DFT results

Crystal	Symmetry	Case	lab value	Functional	Remark	Result
GePb₂	I4̄m2	neutral Ge-on-Pb antisite defect (next to 2 Ge and 2 Pb), 30-atom cell, Pb-rich growth conditions	-	optB88-vdW	doubtful: it includes the strain energy of another functional's geometry	defect formation enthalpy ΔHf -1.01 eV
Ga₂NP (112̄0)	R3m	film thickness 5.3 Å	-	DFT-PBEsol	-	calculated minimum direct band gap 0.707 eV
SSeW	P3̄m1	two-dimensional crystal, thickness of 2 layers	-	PBE+D3(BJ)	-	nearest-neighbor distance averaged over all atoms 2.454 Å; thickness excluding van der Waals radii 9.510 Å; mean interlayer distance 6.246 Å
Al₂CTe	R3m	-	-	PET-MAD-S 1.6 (machine-learned potential)	-	enthalpy of formation -0.07 eV atom⁻¹
GeLiSi (112̄0)	R3m	film thickness 11.6 Å	-	RPBE+D3	-	work function Φ 4.09 eV
ZrSn3S8	R-3m	neutral S vacancy (next to 3 Sn), 24-atom cell	-	HSE06@PBE	-	calculated widest DOS gap near the Fermi level EF 1.091 eV; calculated ε(lowest unoccupied) − ε(highest occupied) 1.091 eV
alpha′-Ga₂S₃	Cc	-	formation enthalpy -1.07 eV/atom (298 K)	DFT-PBEsol	doubtful: it includes the strain energy of another functional's geometry	enthalpy of formation -0.70 eV atom⁻¹
PbSn4Se5	I4/mmm	-	-	SevenNet-l3i5 (machine-learned potential)	without LO-TO splitting	ω_max(Γ) 133 cm⁻¹
CaCo₂P₂ (100)	I4/mmm	film thickness 3.8 Å	-	DFT (LDA)	-	surface energy 1.76 J/m²
Te₄TiZr	P2/m	two-dimensional crystal, number of layers: 1	-	RPBE	-	work function Φ 4.65 eV
NbV (010)	Cmmm	film thickness 9.3 Å	-	DFT-PBE	-	surface energy 2.08 J/m²
In₂Sb₂Se₅Te	-	two-dimensional crystal	-	DFT (LDA)	doubtful	ionization potential 5.58 eV